BiCCaLa₂ in No. 123 was studied in r2SCAN+rVV10, where its reflectance at 450 nm equals 37 %, its reflectance at 550 nm equals 34 %, its reflectance at 633 nm equals 31 % and its reflectance at 650 nm equals 30 %.